Calculated properties

We ran HSE06 ΔSCF on r2SCAN+rVV10 geometries on a surface As atom (bonded to 3 Ga, and to W of the adsorbate; 0.2 Å below the adsorbate-free surface's top heavy atom) beside intact adsorbed WF6 on bare GaAs(110) (coverage 0.74 per nm²) (remark: its lab check passed, but had no case like this; its calibration, in a metal, may not carry over) and found that its core-level As 3d5/2 binding energy (from the vacuum level of the adsorbate-free surface, calibrated to one measured line) is 46.01 eV. When an As atom (bonded to 3 C, and to Cu of the surface) of intact adsorbed AsMe3 on uncovered (111) face of copper (surface coverage 1.14 nm⁻²) is calculated with RPBE ΔSCF on r2SCAN+rVV10 geometries (remark: its lab check passed, but had no case like this; its calibration, in a metal, may not carry over), the core-level As 3d5/2 binding energy (from the Fermi level, calibrated to one measured line) is 42.51 eV. We ran r2SCAN ΔSCF on r2SCAN+rVV10 geometries on a surface As atom (bonded to H, 2 Ga and In; 0.6 Å below the adsorbate-free surface's top heavy atom) beside reacted HBr (split into Br (on In) and H (on As)) on bare In0.5Ga0.5As(110) (coverage 0.69 per nm²) (remark: its lab check passed, but had no case like this; the alloy is an ordered stand-in; its calibration, in a metal, may not carry over; other products may be lower) and found that its core-level As 3d5/2 binding energy (from the vacuum level of the adsorbate-free surface, calibrated to one measured line) is 46.21 eV.